First-principles data

W at the Σ5 symmetric tilt grain boundary on the (310) plane with [001] tilt axis in fcc Cu, substituting for Cu 2.1 Å from the boundary plane, one solute atom per 0.81 nm² by r2SCAN (remark: this method missed its lab check) => solute segregation energy, referenced to a substitutional site in bulk Cu (negative values favour segregation) -0.35 eV
Pd at the Cu(111)/3C-SiC(111) coincidence interface with Si-terminated SiC, one solute atom per 0.72 nm², matched at 13:9 surface cells, rotated by 13.9°, SiC strained by -1.4% and -1.4% by r2SCAN (remark: not checked against measurements; an idealized interface, with no sites tried inside the SiC) => solute segregation energy to the lowest-energy site from a substitutional site in bulk Cu (negative if bound) -0.26 eV